Compound; Space group; Case; Theory; Remark; Result
alpha-quartz SiO2; P3221; N on O's site next to interstitial Li, net spin 1 μB at charge -1 and 0 μB at charge -2, in a metastable form at charge -2; HISS; "one charge is never the lowest (negative U); the pair isn't bound at some charges"; "mass-weighted atomic displacement between the relaxed -1 and -2 charge states 5.09 amu^½ Å; maximum atomic displacement between charge states -1 and -2 0.59 Å"
α-gallium(III) nitride; -; cadmium incorporated on the gallium sublattice paired with a gallium vacancy, spin state with total moment 2 μB for defect charge +2 and 1 μB for defect charge +1; HISS; the same atoms are lower as another defect; "mass-weighted atomic displacement between the relaxed +2 and +1 charge states 2.02 amu^½ Å; maximum atomic displacement between charge states +2 and +1 0.18 Å"
c-elemental silicon; -; substitutional zinc paired with copper at an interstitial site, spin state with total moment 2 μB for defect charge +1 and 1 μB for defect charge 0; HSE; the spin is unsure; "mass-weighted atomic displacement between the relaxed +1 and 0 charge states 1.46 amu^½ Å; maximum atomic displacement between charge states +1 and 0 0.12 Å"
3C-carborundum; F-43m; molybdenum incorporated on the silicon sublattice, spin state with total moment 1 μB for defect charge +1 and 2 μB for defect charge 0; HSE; -; "mass-weighted atomic displacement between the relaxed +1 and 0 charge states 0.59 amu^½ Å; maximum atomic displacement between charge states +1 and 0 0.05 Å"
monoclinic hafnium dioxide; P21/c; calcium incorporated on the hafnium sublattice paired with an oxygen vacancy, at the O site with 3 Hf neighbors (average distance 2.08 Å), spin moment 0 μB in the +2 charge state and 1 μB in the +1 charge state, with the +2 charge state in a metastable structure; HSE; "may be a broken-symmetry spin state; one charge is never the lowest (negative U)"; "mass-weighted atomic displacement between the relaxed +2 and +1 charge states 3.30 amu^½ Å; maximum atomic displacement between charge states +2 and +1 0.14 Å"
vacant O site near the interface of orthorhombic-phase HfO2(100) on amorphous SiO2; -; interface 2, depth 2.1 Å into a-SiO2, 2 silicon neighbors; HSE; "one site in one model; not converged with the cell's size; this method missed its lab check; includes rebonding"; ΔQ between the relaxed geometries of charge states +2 and 0 21.2 amu^½ Å
hafnium zirconate; Pc; oxygen–zirconium divacancy, on the O sublattice with 2 Hf and 2 Zr neighbours, average bond length 2.19 Å, total magnetization 0 μB for q = +2 and 1 μB for q = +1, in a metastable structure at q = +1; r²SCAN; -; "mass-weighted atomic displacement between the relaxed +2 and +1 charge states 6.64 amu^½ Å; maximum atomic displacement between charge states +2 and +1 1.08 Å"
cubic gallium(III) phosphide; -; zirconium incorporated on the gallium sublattice, spin state with total moment 1 μB for defect charge 0 and 2 μB for defect charge -1; r²SCAN; -; "mass-weighted atomic displacement between the relaxed 0 and -1 charge states 0.98 amu^½ Å; maximum atomic displacement between charge states 0 and -1 0.03 Å"
diamond (carbon); -; substitutional germanium paired with hydrogen at an interstitial site, spin state with total moment 0 μB for defect charge +1 and 1 μB for defect charge 0; DD-r2SCAN; "it has rearranged away from the named sites; the pair isn't bound at some charges"; "mass-weighted atomic displacement between the relaxed +1 and 0 charge states 0.71 amu^½ Å; maximum atomic displacement between charge states +1 and 0 0.34 Å"
interstitial indium near the interface between amorphous HfO2 and the underlying amorphous In3GaZn2O8; -; 5.3 Å into the amorphous HfO2 from interface 1, bonded to 6 O at charge +3, bonded to 1 Hf + 4 O at charge +1; HSE; "one site in one model; one charge is only metastable; includes a wider rearrangement of the stack; the defect moves or rebonds away from this site; not converged with the cell's size; its depth differs with its charge; this method missed its lab check; includes rebonding"; ΔQ between the relaxed geometries of charge states +3 and +1 28.6 amu^½ Å
monoclinic zirconium oxide; -; iridium incorporated on the zirconium sublattice, spin state with total moment 1 μB for defect charge 0 and 0 μB for defect charge -1; DD-r2SCAN; -; "mass-weighted atomic displacement between the relaxed 0 and -1 charge states 1.51 amu^½ Å; maximum atomic displacement between charge states 0 and -1 0.10 Å"
bixbyite In2O3; Ia-3; Cd on In's site, on the In site with 6 O neighbours at a mean 2.19 Å, net spin 2 μB at charge +1 and 1 μB at charge 0; DD-r2SCAN; the same atoms are lower as another defect; "mass-weighted atomic displacement between the relaxed +1 and 0 charge states 3.71 amu^½ Å; maximum atomic displacement between charge states +1 and 0 0.19 Å"
O vacancy near the interface between amorphous Al2O3 and monolayer WSe2, Al2O3 on top; -; interface 2, depth 4.9 Å into a-Al2O3, 3 aluminum neighbors; HSE06+D3(BJ); "one site in one model; not converged with the cell's size; a lower structure may be missing; this method missed its lab check; includes rebonding"; ΔQ between the relaxed geometries of charge states +2 and 0 15.3 amu^½ Å
In on Hf's site near the interface of amorphous HfO2 on amorphous InGaZnO4; -; 1.5 Å into the amorphous HfO2 from interface 1, at a site bonded to 6 O; HSE; "one site in one model; a metastable level; includes a wider rearrangement of the stack; involves a charge at which the stack's own anions bond to each other; not converged with the cell's size; this method missed its lab check; includes rebonding"; ΔQ between the relaxed geometries of charge states +1 and 0 38.8 amu^½ Å
2H-MoS2; P63/mmc; F on S's site, net spin 0 μB at charge +1 and 1 μB at charge 0; HSE; -; "mass-weighted atomic displacement between the relaxed +1 and 0 charge states 2.43 amu^½ Å; maximum atomic displacement between charge states +1 and 0 0.32 Å"
α-quartz GeO2; P3121; B on Ge's site, net spin 2 μB at charge +1 and 1 μB at charge 0, in a metastable form at charge 0; r²SCAN; the same atoms are lower as another defect; "mass-weighted atomic displacement between the relaxed +1 and 0 charge states 3.35 amu^½ Å; maximum atomic displacement between charge states +1 and 0 0.30 Å"